Calculated properties

Calculations on gamma-magnesium orthogermanate with HSE06 yield a calculated minimum vertical gap between the valence and conduction bands of 5.23 eV. In experiments on Mg2GeO4 (spinel, Fd-3m), the optical gap is 5.1 eV (film, spectroscopic ellipsometry).